compound, case, method, shortest In-In distance within the cluster [Å], shortest distance to a surface Te atom [Å], net Bader charge on the cluster [e], net Hirshfeld spin moment on the cluster [μB], adhesion energy against the free cluster frozen in this shape (positive if bound) [eV]
In_5 cluster on monolayer MoTe2, most stable structure that is 3D or stands on the surface, r2SCAN+rVV10, 2.86, 3.04, 0.50, 0.4, 1.98